Calculated properties

| Compound | Functional | log10 of the specific contact resistivity in Ω·cm² |
|---|---|---|
| boron dopant occupying silicon site 3 (surrounded by 4 Si) in atomic plane 3 of wide sample 6 of an amorphous Ti0.50(Si,Ge)0.50 contact to Si0.5Ge0.5 | a tunnelling model on r2SCAN (VASP, relaxed) | -9.29 |
| P_Ge in plane 1 of the a-Ti0.50(Si,Ge)0.50/Si0.5Ge0.5 interface (sample 3, site 4, coordination: 2 Ti + 4 Ge) | a tunnelling model on r2SCAN (VASP, relaxed) | -9.03 |
| sample 10 of the contact of amorphous Ti0.50Si0.50 on silicon with Si replaced by B at plane 3, site 2 (4 Si neighbours) | a tunnelling model on r2SCAN (our DFT code, on VASP's structure) | -9.21 |
| sample 2 of the contact of amorphous Ti0.33Si0.67 on silicon with Si replaced by In at plane 3, site 1 (4 Si neighbours) | a tunnelling model on r2SCAN (VASP, relaxed) | -9.26 |
| aluminum dopant replacing silicon at site 8 of atomic plane 4 (coordinated by 4 Si) at the interface between silicon and amorphous Ti0.50Si0.50, wide sample 7 | a tunnelling model on r2SCAN (VASP, relaxed, force limit: 0.01) | -9.25 |
| Ga-for-Si substitution in layer 1 of a-Ti0.33(Si,Ge)0.67/Si0.5Ge0.5 interface sample 3 (site 1, NN: 1 Ge + 3 Si) | a tunnelling model on r2SCAN (VASP, relaxed, force limit: 0.01) | -9.20 |
| sample 10 of the contact of amorphous Ti0.50Si0.50 on silicon with Si replaced by Ga at plane 2, site 1 (4 Si neighbours) | a tunnelling model on r2SCAN (VASP, relaxed) | -8.99 |
| sample 1 of the contact of amorphous Ti0.33Si0.67 on silicon with Si replaced by S at plane 2, site 1 (4 Si neighbours) | a tunnelling model on HSE06 with spin–orbit coupling | -9.30 |
| B substituting for Si in atomic layer 1 of the interface between amorphous Co0.50Si0.50 and Si (site 3, coordinated by 3 Co and 2 Si, sample 4) | a tunnelling model on HSE06 (VASP, unrelaxed) | -9.04 |
| sample 3 of the contact of amorphous Ti0.50Si0.50 on silicon with Si replaced by P at plane 3, site 1 (4 Si neighbours) | a tunnelling model on r2SCAN (VASP, relaxed) | -9.43 |
| In substituting for Si in atomic layer 2 of the interface between amorphous Hf0.50Si0.50 and Si (site 4, coordinated by 1 Hf and 4 Si, sample 4) | a tunnelling model on r2SCAN (VASP, relaxed, k points: 4, spin orbit: False) | -8.88 |
| Se substituting for Si in atomic layer 2 of the interface between amorphous Ti0.50Si0.50 and Si (site 2, coordinated by 2 Ti and 3 Si, sample 14) | a tunnelling model on HSE06 with spin–orbit coupling | -8.79 |
| Sb substituting for Si in atomic layer 2 of the interface between amorphous Ti0.50Si0.50 and Si (site 4, coordinated by 2 Ti and 3 Si, sample 23) | a tunnelling model on r2SCAN (VASP, unrelaxed) | -9.34 |
| Se for Si in the film (site 4, with 4 Ti and 2 Ge as neighbours) at a contact of amorphous Ti0.50(Si,Ge)0.50 on Si0.5Ge0.5, sample 14 | a tunnelling model on HSE06 with spin–orbit coupling | -8.59 |
| As for Si in plane 2 (site 1, with 4 Si as neighbours) at a contact of amorphous Ti0.33Si0.67 on Si, sample 2 | a tunnelling model on r2SCAN (our DFT code, unrelaxed) | -9.41 |
| substitutional sulfur impurity at the Si0.5Ge0.5/amorphous Ti0.62(Si,Ge)0.38 junction (sample 3, atomic plane 3, germanium site 3, adjacent to 1 titanium, 1 germanium and 2 silicon atoms) | a tunnelling model on HSE06 with spin–orbit coupling | -9.27 |